DFT (r2SCAN) gives the (100) surface of Mo3Re2C (P4132) a r2SCAN-calculated oxygen adsorption energy ΔE_O of -1.91 eV, a r2SCAN-calculated nitrogen adsorption energy ΔE_N of -2.15 eV and a difference in adsorption energies (N minus O) at the r²SCAN level of -0.24 eV.
DFT (r2SCAN) gives Y3Hf4N8 (C2/m) an E_form of -1.82 eV/atom.